Within DFT-r2SCAN, monoclinic Ba2Pd2Ag (space group C2/c, #15) is found to have a plasma frequency of 2.53 eV, a rms Fermi velocity of 4.26 ×10⁵ m/s, a resistivity times mean free path of 35.0 ×10⁻¹⁶ Ω m², a lowest plasma frequency of 1.95 eV, a highest plasma frequency of 3.14 eV and a resistivity times mean free path along best axis of 25.4 ×10⁻¹⁶ Ω m².
Within DFT-r2SCAN, VSn2 (space group I4/mcm) is found to have a plasma frequency of 3.15 eV, a rms Fermi velocity of 5.11 ×10⁵ m/s and a resistivity times mean free path of 27.7 ×10⁻¹⁶ Ω m².
triclinic CaAu6Ga3 (space group P1, #1) was studied in DFT-r2SCAN, where its plasma frequency equals 4.39 eV, its rms Fermi velocity equals 7.11 ×10⁵ m/s, its resistivity times mean free path equals 19.3 ×10⁻¹⁶ Ω m², its lowest plasma frequency equals 3.79 eV, its highest plasma frequency equals 4.88 eV and its resistivity times mean free path along best axis equals 16.3 ×10⁻¹⁶ Ω m².
Within DFT-r2SCAN, Ir3Se8 (space group R-3) is found to have a plasma frequency of 2.17 eV, a rms Fermi velocity of 2.99 ×10⁵ m/s, a resistivity times mean free path of 35.5 ×10⁻¹⁶ Ω m², a lowest plasma frequency of 1.12 eV, a highest plasma frequency of 2.54 eV and a resistivity times mean free path along best axis of 27.0 ×10⁻¹⁶ Ω m².
Zr2Cu (space group C2/m) was studied in DFT-r2SCAN, where its plasma frequency equals 2.97 eV, its rms Fermi velocity equals 2.66 ×10⁵ m/s, its resistivity times mean free path equals 16.0 ×10⁻¹⁶ Ω m², its lowest plasma frequency equals 2.31 eV, its highest plasma frequency equals 3.42 eV and its resistivity times mean free path along best axis equals 12.0 ×10⁻¹⁶ Ω m².
Within DFT-r2SCAN, tetragonal MnCuAl2 (space group P4/mmm, #123) is found to have a plasma frequency of 6.21 eV, a rms Fermi velocity of 7.58 ×10⁵ m/s, a resistivity times mean free path of 10.8 ×10⁻¹⁶ Ω m², a lowest plasma frequency of 5.80 eV, a highest plasma frequency of 6.95 eV and a resistivity times mean free path along best axis of 8.65 ×10⁻¹⁶ Ω m².
Within DFT-r2SCAN, AmS (space group Fm-3m) is found to have a plasma frequency of 1.77 eV, a rms Fermi velocity of 2.94 ×10⁵ m/s, a resistivity times mean free path of 53.4 ×10⁻¹⁶ Ω m² and a spin polarisation of current of -4 %.
tetragonal MoPt6Ga (space group P4/mmm, #123) was studied in DFT-r2SCAN, where its plasma frequency equals 3.28 eV, its rms Fermi velocity equals 3.40 ×10⁵ m/s, its resistivity times mean free path equals 17.9 ×10⁻¹⁶ Ω m², its lowest plasma frequency equals 2.46 eV, its highest plasma frequency equals 3.62 eV and its resistivity times mean free path along best axis equals 15.4 ×10⁻¹⁶ Ω m².